Mg3Pb5S7Se (space group Cm), neutral sulfur-site vacancy (site 4 of 7), simulation box of 48 atoms by HSE06 hybrid DFT → computed energy separation between the highest filled and lowest empty states 0.000 eV
LiMnSb (space group P4/nmm), neutral antimony-site vacancy, simulation box of 24 atoms by AM05 → computed energy separation between the highest filled and lowest empty states 0.000 eV
gallium arsenide, antimony at the gallium position, 3.7% Sb doping by optB86b-vdW → computed energy separation between the highest filled and lowest empty states 0.000 eV
H3CuZnO3Cl (space group P21/m), neutral hydrogen self-interstitial, simulation box of 36 atoms by HSE06 hybrid DFT → computed energy separation between the highest filled and lowest empty states 1.242 eV, total spin magnetic moment of the cell 3 μ_B, maximum local spin moment 0.768 μ_B
Ga3AlN2P2 (space group Amm2) by SCAN+rVV10 → computed energy separation between the highest filled and lowest empty states 0.023 eV
SrSi2-type barium disilicide, chlorine at the silicon position, 1-in-32 replacement by r2SCAN+rVV10 → computed energy separation between the highest filled and lowest empty states 0.000 eV
AgZn2GaSe4 (space group Pm) by GGA-PBEsol → computed energy separation between the highest filled and lowest empty states 0.000 eV
SnSi13 (space group Imm2), neutral silicon-site vacancy (site 4 of 7), simulation box of 28 atoms by GFN1-xTB (tight binding) → computed energy separation between the highest filled and lowest empty states 0.000 eV